Calculated properties

| compound | system | method | remark | result |
|---|---|---|---|---|
| SiO2 on strained Si0.75Ge0.25(110) lattice-matched in plane to Si | O atom (bonded to 2 Si at 1.64 Å with an angle of 149°; 2.5 Å from the defect's centre; 2.9 Å into the amorphous SiO2 from the interface) at an O vacancy (charge 0; 0.9 Å into the amorphous SiO2 from the interface) in a stack | r2SCAN ΔSCF on HSE06 geometries | atoms' shifts narrowly missed their lab check; one small model of the interface | O 1s binding energy shift relative to the average inside the defect-free amorphous SiO2 -0.42 eV |
| amorphous indium gallium zinc oxide with an atomic ratio of In:Ga:Zn = 5:1:6 | O atom (neighbours In at 2.11 Å (which has 5 O), In at 2.17 Å (5 O), In at 2.20 Å (5 O); 2.7 Å from the defect) at interstitial H (charge -1; as H on metal; nearest metals Zn at 1.7 Å, In at 2.0 Å, In at 2.8 Å, In at 3.0 Å and Zn at 3.1 Å) | r2SCAN ΔSCF | not checked against measurements; a learned potential made the glass; usually not the lowest form at this charge; without the cell's charged background, about 0.2 eV higher per unit of positive charge | O 1s core-level shift (CLS) from the mean O binding energy in the pristine film -0.78 eV |
| a-SiO2 (4.1 OH/nm²) | O atom (in C7H6O; bonded to C, and to Si of the surface; accepting an H bond from O) of reacted benzaldehyde (inserted into a surface Si-O bond), adsorption density 0.69 nm⁻² | HSE06 ΔSCF on r2SCAN+rVV10 geometries | not checked against measurements; one small patch, and a learned potential made the glass; the surface is metastable, as it has a lower form; other products may be lower | core-level O 1s binding-energy shift (relative to O bonded to C in gaseous benzaldehyde) 1.02 eV |
| melt-quenched amorphous InGaZnO4 (quench rate 3 K/ps) | O atom (of a hydroxyl; neighbours Ga at 1.97 Å (which has 5 O), In at 2.14 Å (5 O); H at 0.987 Å; 0.99 Å from the defect) at an O vacancy holding two H (charge +2; as one H on metal and a hydroxyl; the missing O was bonded to 3 In and 1 Zn; nearest metals In at 2.1 Å, In at 2.1 Å, In at 2.6 Å, Zn at 2.7 Å and Ga at 3.2 Å) | LAK ΔSCF on r2SCAN geometries | a learned potential made the glass; without the cell's charged background, about 0.2 eV higher per unit of positive charge | O 1s core-level shift (CLS) from the mean O binding energy in the pristine film 1.30 eV |